{"compound": "ZnCu2Si2", "space_group": "#12", "system": "(001) biaxial strain, ε = -1%", "method": "HSEsol", "calculated bandgap [eV]": 0.00}
{"compound": "PdFeTi2Sb2", "space_group": "#122", "system": "at 2.5 gigapascals", "method": "DD-r2SCANH", "calculated bandgap [eV]": 1.06}
{"compound": "ZrSi5Ge6", "space_group": "#21", "method": "hybrid DFT (HSE06)", "calculated direct gap Eg,dir [eV]": 0.933}
{"compound": "SnCs2Cl3Br", "space_group": "#107", "method": "GW (G₀W₀@HSE06)", "calculated direct gap Eg,dir [eV]": 3.128}
{"compound": "Al5InAs4P2", "space_group": "#156", "system": "at 2 gigapascals", "method": "DFT-LDA", "calculated bandgap [eV]": 1.37}
{"compound": "NpN", "space_group": "P63mc", "method": "DFT (PBEsol)", "transverse acoustic velocity vT in polycrystalline form [km s⁻¹]": 1.309, "θD from the mean sound velocity [K]": 170.4}
{"compound": "Zn6NbMn", "space_group": "#123", "method": "HSE12s", "density of states N(E) averaged over approximately EF ± 0.2 eV [states/eV per atom]": 0.262, "spin polarisation in the vicinity of the Fermi level [%]": 11.24, "maximum local spin moment [μ_B]": 4.422}
{"compound": "CuCaF6", "space_group": "#12", "method": "WC", "remark": "doubtful: the run may have ended in a false, metastable or unconverged electronic or spin state", "density of states N(E) averaged over approximately EF ± 0.2 eV [states/eV per atom]": 0.448, "maximum local spin moment [μ_B]": 0.000}
{"compound": "Sn2CoFeLa6", "space_group": "#107", "method": "SevenNet-l3i5 (machine-learned potential)", "remark": "doubtful", "K0 [GPa]": 55}
{"compound": "ordered Ga0.2Al0.8P0.2As0.8", "space_group": "#160", "system": "+2.25% [1-100]/[11-20] shear strain", "method": "DFT (PBEsol)", "remark": "doubtful", "conduction-band effective mass [m₀]": 0.34}
{"compound": "tellurite (TeO2)", "system": "at 2 gigapascals", "method": "HSE06+D3", "longest center-to-vertex distance in the Te coordination polyhedron [Å]": 2.120, "volumetric strain [%]": -6.090}
{"compound": "Al5In2P6As", "space_group": "#160", "system": "(11-20) biaxial strain, ε = +0.75%", "method": "hybrid DFT (HSE06)", "cell volume per atom [Å^3/atom]": 22.4}
{"compound": "NpF3", "space_group": "#194", "method": "AM05+U", "net magnetization [μ_B/atom]": 1.00}
{"compound": "W5Nb2", "space_group": "#166", "system": "(11-20) biaxial strain, ε = -1%", "method": "DFT (r2SCAN)", "density of states N(E) averaged over approximately EF ± 0.2 eV [states/eV per atom]": 0.389, "energy relative to the unstrained structure [meV/atom]": 4.823, "average in-plane stress (tensile positive) [GPa]": -4.647}
{"compound": "NbHf4N4", "space_group": "#87", "method": "DFT (r2SCAN)", "C33 [GPa]": 499.4, "C44 [GPa]": 133.6, "Voigt-Reuss-Hill Poisson ratio ν_VRH": 0.249, "vL (polycrystal) [km s⁻¹]": 6.011, "transverse acoustic velocity vT in polycrystalline form [km s⁻¹]": 3.476, "θD from the mean sound velocity [K]": 494.1}
{"compound": "W5NbTa2", "space_group": "#65", "method": "MS2", "density of states N(E) averaged over approximately EF ± 0.4 eV [states/eV per atom]": 0.537}
{"compound": "Ti5Pb", "space_group": "Cmmm", "method": "DFT (r2SCAN)", "density of states N(E) averaged over approximately EF ± 0.2 eV [states/eV per atom]": 1.125, "shear modulus (VRH average) [GPa]": 52.58, "Hill Young's modulus EH [GPa]": 136.4, "Voigt-Reuss-Hill Poisson ratio ν_VRH": 0.297, "vL (polycrystal) [km s⁻¹]": 5.184, "transverse acoustic velocity vT in polycrystalline form [km s⁻¹]": 2.784}
{"compound": "AlIrNbLi", "space_group": "#216", "method": "HSE12", "calculated direct gap Eg,dir [eV]": 1.809, "hole effective mass (harmonic mean over directions) [m₀]": 0.266}
{"compound": "ZnCu2Sc", "space_group": "#123", "method": "hybrid DFT (HSE06)", "density of states N(E) averaged over approximately EF ± 0.2 eV [states/eV per atom]": 0.413, "⟨vF⟩ [10⁵ m/s]": 6.267, "shear modulus (VRH average) [GPa]": 44.27, "Hill Young's modulus EH [GPa]": 115.0, "C11 [GPa]": 127.2, "C12 [GPa]": 74.43}
{"compound": "ordered Hg0.5Mg0.5Se", "space_group": "#160", "method": "DFT (PBEsol)", "lowest ω_opt(Γ) (< 0 if imaginary) [cm^-1]": 31.51}
{"compound": "GaCsCl3", "space_group": "#221", "system": "initial space group: Pm-3m", "method": "DFT (r2SCAN)", "cell volume per atom [Å^3/atom]": 27.2}
{"compound": "C2H6Br5SeTa", "space_group": "Cmc21", "method": "PET-OMat-S+D3(BJ) (machine-learned potential)", "cell volume per atom [Å^3/atom]": 19.8}
{"compound": "YbCs2BrCl3", "space_group": "#63", "method": "hybrid DFT (HSE06)", "density ρ [g cm⁻³]": 4.036, "nearest-neighbor distance averaged over all atoms [Å]": 2.972, "unit cell dimension a [Å]": 7.601, "b [Å]": 17.80, "c lattice constant [Å]": 7.601}
{"compound": "NbKS3", "space_group": "#38", "method": "DFT (PBEsol)", "unit cell dimension a [Å]": 4.635, "b [Å]": 6.899, "c lattice constant [Å]": 7.163, "density ρ [g cm⁻³]": 3.309, "nearest-neighbor distance averaged over all atoms [Å]": 2.475}